When Au4SnGeSb2 (Imma) is calculated with LDA, the calculated band gap E_g is 0.00 eV.
We ran HSE06 on a thin film exposing the (100) face of Sc₃SiN (ca. 9 Å thick, in the ordered crystal's own setting) and found that its WF is 2.40 eV.
When the (11-20) surface of SrMnTeO6 (P312) (10.2 Å film) is calculated with r2SCAN+rVV10, the net spin moment is 0.33 μ_B/atom.
When a 2D sheet of PtHf₂Se₄Te₂ (Cm, #8) (2 layers thick) is calculated with rVV10 (remark: doubtful), the ionisation energy is 4.92 eV.
We ran SevenNet-l3i5 (machine-learned potential) on NbW2CrN2 (P4mm) and found that its volume is 12.0 Å^3/atom.
When a neutral Ni-on-As antisite (5-fold site) in Y2Ni4CuAs3 (P-4m2) (30-atom cell) is calculated with LDA (remark: doubtful: the average over energy may be far from the value at the Fermi level itself, and can even change the other way), the near-Fermi-level density of states (DOS, window half-width ≈ 0.4 eV) is 0.655 states/eV per atom.
When the (100) surface of TlCuF3 (I4/mcm) (5.9 Å film) is calculated with LDA, the WF is 6.56 eV.
When the (010) surface of Sn₃Ir₂ (C2/c, #15) (film thickness 6.0 Å) is calculated with PBEsol, the surface energy per unit area is 1.08 J/m^2.
We ran r2SCAN on the (112̄0) surface of TiLi₂N₂ (P3̄m1, #164) (film thickness 6.1 Å) and found that its electron affinity χ is 1.87 eV.
When Hf substituting for Ti in Ti2MoCo (Fm-3m) (1 in 16) is calculated with PBEsol, the substitution energy is 0.37 eV.
We ran r2SCAN on the (100) surface of B₂NP (P4̄m2, #115) (film thickness 13.0 Å) and found that its ionisation energy is 5.04 eV.
When the (112̄0) surface of AuBa₂P (R3̄m, #166) (film thickness 4.6 Å) is calculated with HSE06, the mean nearest-neighbour distance is 3.040 Å, the slab thickness d between the centres of the outermost atoms is 2.479 Å and the smallest interatomic separation is 2.962 Å.